First-principles data

Calculations on the step with initial state cyclo[C(CH₂CH₃)(O)CCCCH]* and final state CH₃CH₂C(C)(O)CHCC* on Ru (10-15) with harmonic transition-state theory on RPBE//rev-vdW-DF2 (remark: the barrier may be too low, as DFT didn't follow the whole path) yield a log10 of the forward rate constant in s⁻¹ (200 °C) of 10.4, a log10 of the forward rate constant in s⁻¹ (300 °C) of 10.9, a log10 of the forward rate constant in s⁻¹ (400 °C) of 11.3 and a log10 of the backward rate constant in s⁻¹ (300 °C) of 1.7.

With harmonic transition-state theory on rev-vdW-DF2, we obtain for *Al(CH₃)ClF → *AlClF + *CH₃ on the Al-terminated (100) facet of RuAl (remark: this method missed its lab check on barriers; no saddle, as the path falls straight to the products) a log10 of the forward rate constant in s⁻¹ (200 °C) of 1.4, a log10 of the forward rate constant in s⁻¹ (300 °C) of 3.4, a log10 of the forward rate constant in s⁻¹ (400 °C) of 4.8, a log10 of the backward rate constant in s⁻¹ (300 °C, per site at unit coverages) of 8.5 and a log10 of the reaction probability per collision from the gas (300 °C) of 0.0.

With harmonic transition-state theory on r2SCAN+rVV10//rev-vdW-DF2, we obtain for the reaction Ti(N(CH3)2)N* + H* → TiN* + HN(CH3)2* on N/Ti-terminated TiN(100) (remark: the same calculation in rev-vdW-DF2 missed its lab check on barriers; the saddle is only one stage's, and another may be higher; DFT didn't follow the whole path) a log10 of the forward rate constant in s⁻¹ (200 °C, per site at unit coverages) of -2.0, a log10 of the forward rate constant in s⁻¹ (300 °C, per site at unit coverages) of 0.7, a log10 of the forward rate constant in s⁻¹ (400 °C, per site at unit coverages) of 2.5 and a log10 of the backward rate constant in s⁻¹ (300 °C, per site at unit coverages) of 9.9.

Calculations on CCCCC* → CCC* + C2* on Co/Si-terminated CoSi(100) with harmonic transition-state theory on optB88-vdW//rev-vdW-DF2 (remark: the same calculation in rev-vdW-DF2 missed its lab check on barriers) yield a log10 of the forward rate constant in s⁻¹ (200 °C) of 1.8, a log10 of the forward rate constant in s⁻¹ (300 °C) of 3.8, a log10 of the forward rate constant in s⁻¹ (400 °C) of 5.1 and a log10 of the backward rate constant in s⁻¹ (300 °C, per site at unit coverages) of 3.3.

Calculations on CH₃CN* → CH₂CN* + H* on Co(0001) with harmonic transition-state theory on r2SCAN+rVV10//rev-vdW-DF2 (remark: the same calculation in rev-vdW-DF2 missed its lab check on barriers) yield a log10 of the forward rate constant in s⁻¹ (200 °C) of 2.9, a log10 of the forward rate constant in s⁻¹ (300 °C) of 4.7, a log10 of the forward rate constant in s⁻¹ (400 °C) of 5.9, a log10 of the backward rate constant in s⁻¹ (300 °C, per site at unit coverages) of 7.3 and a log10 of the reaction probability per collision from the gas (300 °C) of 0.0.

With harmonic transition-state theory on optB88-vdW//rev-vdW-DF2, we obtain for the reaction SiClOC(CH3)(CHC(CH3)(O))* → SiOC(CH3)(CHC(CH3)(O))* + Cl* on Ni/Si-terminated NiSi(010) (axes b < a < c) (remark: the same calculation in rev-vdW-DF2 missed its lab check on barriers) a log10 of the forward rate constant in s⁻¹ (200 °C) of 5.9, a log10 of the forward rate constant in s⁻¹ (300 °C) of 7.2, a log10 of the forward rate constant in s⁻¹ (400 °C) of 8.1 and a log10 of the backward rate constant in s⁻¹ (300 °C, per site at unit coverages) of 8.0.

With harmonic transition-state theory on rev-vdW-DF2, we obtain for BF₃* → BF₂* + F* on Rh(211) (remark: this method missed its lab check on barriers) a log10 of the forward rate constant in s⁻¹ (200 °C) of 4.9, a log10 of the forward rate constant in s⁻¹ (300 °C) of 6.0, a log10 of the forward rate constant in s⁻¹ (400 °C) of 6.8, a log10 of the backward rate constant in s⁻¹ (300 °C, per site at unit coverages) of 8.9 and a log10 of the reaction probability per collision from the gas (300 °C) of -6.6.

With harmonic transition-state theory on optB88-vdW//rev-vdW-DF2, we obtain for Si₂H₆* → SiH₃SiH₂* + H* on Mo(111) (remark: the same calculation in rev-vdW-DF2 missed its lab check on barriers; it probably has a faster way to split) a log10 of the forward rate constant in s⁻¹ (200 °C) of 12.8, a log10 of the forward rate constant in s⁻¹ (300 °C) of 12.8, a log10 of the forward rate constant in s⁻¹ (400 °C) of 12.9, a log10 of the backward rate constant in s⁻¹ (300 °C, per site at unit coverages) of -0.1 and a log10 of the reaction probability per collision from the gas (300 °C) of 0.0.